[LAK + Landauer transport] magnesium at a Σ7 (321)[-111] symmetrical tilt grain boundary in face-centered cubic copper, substitutional at Cu site, 1.05 solute atoms/nm² (remark: the same calculation in r2SCAN missed its lab check on pure metals' clean boundaries; may not be converged): increase in resistance-area product over the clean boundary = -0.017 fΩ m², resistance-area product = 0.145 fΩ m², R̄ = 14.2 %, ballistic Landauer conductance per unit area = 0.9799 ×10¹⁵ S/m²
[rev-vdW-DF2] Ni(iPr-dad)2 adsorbed on Al-terminated NiAl(100), iPr-dad: 1,4-diisopropyl-1,4-diazabutadiene: nearest surface Al distance from adsorbate N = 1.97 Å, nearest surface Al distance from adsorbate C = 2.07 Å, maximum C–C bond distance in the adsorbate = 1.56 Å, adsorbate C–H bond length = 1.14 Å, maximum Ni-N bond length within the adsorbate = 2.05 Å, maximum C-N bond length within the adsorbate = 1.51 Å
[PBEsol ΔSCF on r2SCAN+rVV10 geometries] clean monoclinic ZrO2(-111) surface, C atom (in C4H9S; bonded to 2 H and 2 C; 2.7 Å above the adsorbate-free surface's top heavy atom) of reacted BuSH (split into C4H9S (on Zr) and H (on O)), at a coverage of 0.75/nm² (remark: its lab check passed, but had no case like this; other products may be lower): C 1s core ionization energy (relative to the vacuum level of the surface with no adsorbate, calibrated using one experimental peak) = 289.74 eV
[PBEsol ΔSCF on HSE06 geometries] amorphous SiO2 on amorphous InGaZnO4, O atom (bonded to 1 H at 0.97 Å and 2 In at 2.09 to 2.13 Å; bonded to the added H; 0.9 Å into the amorphous InGaZnO4 from the interface) at a Ga vacancy with added 2 H (charge +1; 2.1 Å into the amorphous InGaZnO4 from the interface) in a stack (remark: atoms' shifts narrowly missed their lab check; one small model of the interface; includes a wider rearrangement of the stack; an unsure alignment; atoms move off their sites): O 1s chemical shift from the average binding energy in the bulk-like region of the amorphous InGaZnO4 in the absence of the defect = 1.23 eV, initial-state contribution to the O 1s core-level shift relative to the mean line position inside defect-free amorphous InGaZnO4 = 0.36 eV, O 1s final-state shift, referenced to the mean peak position in the interior of the pristine amorphous InGaZnO4 = 0.87 eV
[r2SCAN on HSE06 geometries] monoclinic Ga2O3, nitrogen-lithium pair (N_{O}–Li_{Ga}), charge +1, spin 1, on the Ga site with 4 O at a mean 1.84 Å and the O site with 3 Ga at a mean 1.91 Å, about C1 symmetry, nucleus: Ga with 4 O at 1.80 to 1.99 Å, 2.74 Å from the atom with the most spin: ⁶⁹Ga nuclear quadrupole coupling eQV_zz/h = 58.1 MHz, local spin population from Voronoi analysis = 0.028 electrons
[HSE06 on r2SCAN geometries] amorphous In-Ga-Zn-O (In:Ga:Zn = 2:1:1), Ga atom (bonded to 4 O; 2.87 Å from the defect) at an O vacancy with one H 2.9 Å away (charge -1; as H on metal; the missing O was bonded to 2 In, 1 Ga and 1 Zn; the metals nearest to the vacant site are Ga at 1.6 Å, In at 1.9 Å, Zn at 2.3 Å, In at 2.3 Å and Zn at 3.0 Å) (remark: such values missed their lab check; a learned potential made the glass; it may ionize in a larger cell; metals trap two of the electrons, and in HSE06 such forms are almost never as stable as charge +1; the sign means little, as η is near 1): NQCC C_Q for Ga-71 = -16.3 MHz
[r2SCAN-D4/SMD//B3LYP-D4] aqueous oxidation of the Ge-Ge bond of GeH3-GeH3 (a cluster model of germanium) by H2O2 with F⁻, one-step oxidation by 1 molar preassociated etchant with 3 added explicit waters (remark: this method missed its lab check; the change with temperature is unreliable; ωB97M-V's barriers for Ge and SiGe are far above those from measured etch rates): log10 of the pseudo-first-order Eyring rate constant per bond in s⁻¹ at 80 °C and 1 mol/L preassociated etchant = -7.1
[r2SCAN+rVV10] aminated monoclinic HfO2(001), with 3.8 bridging NH2 and 3.8 bridging OH per nm², band of the twist of NH2 bonded to two Hf (mixed with the wag of NH2 bonded to two Hf; one mode per cell) at the reacting site before the step N-H* + SiMe3(NMe2) → N-SiMe3* + HNMe2, 1.1 nm² cell (remark: such values missed their lab check in r2SCAN+rVV10; less sure, as it couples to atoms that were held): ν̃_harm = 689 1/cm, harmonic frequency ω of the deuterated analog (D for H) = 498 1/cm